DFT results

Compound  Symmetry  Case  Theory  p contribution to the site's PAW-sphere spin magnetisation [electrons]
alpha-quartz SiO2  No. 154  complex formed by a N-on-O substitution and a Cu interstitial, charge +2, spin 1, about C1 symmetry, nucleus: N with 2 Si at 1.76 to 1.77 Å and 1 Cu at 1.85 Å, part of the defect and with the most spin  HSE06 hybrid DFT  0.616